Calculated properties

TlInCdGeSe4 (I222, no. 23) / DFT-HSE06 / calculated band gap 0.79 eV